Simulation summary

AM05 gives PtWZr6 (I4/mmm) a D(E) averaged from about 0.2 eV below to about 0.2 eV above EF of 1.161 states/eV per atom.
r2SCAN+rVV10 predicts that RhY2Ge (Amm2) has a D(E) averaged from about 0.2 eV below to about 0.2 eV above EF of 0.656 states/eV per atom and a ⟨vF⟩ of 3.322 10⁵ m/s.
r2SCAN+rVV10 gives ReLiCl6 (C2/m) a heat of formation of -1.16 eV per atom.
r2SCAN+SOC predicts that AlGa2ZnCa (I-4m2) (+3% isotropic strain within the (001) plane) (remark: doubtful) has a strain energy Es of 14.24 meV per atom.
HSE12s predicts that Zr2Mo3N5 (P-6m2) has a D(E) averaged from about 0.2 eV below to about 0.2 eV above EF of 0.401 states/eV per atom.
LAK predicts that In4P2AsSb (I-4) has a calculated band gap Eg of 0.84 eV.
MACE-MPA-0 (machine-learned potential) gives CoPd7 (Fm-3m) a lowest q = 0 optical phonon frequency ν_opt (minus sign if imaginary) of 57.58 cm^-1.
r2SCAN predicts that Al2ZnB6 (P6/mmm) has an e-ph resistivity at room temperature (I ∥ ab) of 4.948 μΩ·cm, a c-axis electron-phonon resistivity at room temperature of 2.716 μΩ·cm, an electron-phonon coupling strength λ of 0.308 and an electron mean free path at room temperature of 36.51 nm.
WC predicts that AlB2-type vanadium diboride has a D(E) averaged from about 0.4 eV below to about 0.4 eV above EF of 0.401 states/eV per atom.
PET-OMAD-S (machine-learned potential) gives ZnZrF6 (R-3) (+1.6% uniaxial strain along [0001]) a strain energy Es of 0.896 meV per atom and a longitudinal stress in uniaxial tension (+) or compression (−) of 0.711 GPa.
PBEsol on HSE06 bands + spin-orbit coupling gives Al2PBi (I-42d) (+3% uniaxial strain along [001]) (remark: doubtful) an electron mobility μe at room temperature averaged over directions normal to the stress axis of 548.6 cm²/Vs.
PBEsol predicts that LiIrBi2O6 (R3) (-1.2% biaxial strain in the (11-20) plane) has a lowest q = 0 optical phonon frequency ν_opt (minus sign if imaginary) of 94.30 cm^-1.
HSE06 predicts that Mo2W2Ge3Si5 (P4mm) has a calculated band gap Eg of 0.00 eV.
PBEsol+SOC gives Ag3CrS4 (P-43m) (in the CrAg3Se4 lattice) a magnetic moment of 0.14 Bohr magnetons per atom.
PBEsol predicts that Ru2YSrGe2 (P4mm) (in the SrCaRu2Ge2 lattice) has a ρ0λ along c of 21.43 10⁻¹⁶ Ω m².
r2SCAN gives BiCd4Na2K2As3 (I4mm) a heat of formation of -0.46 eV per atom.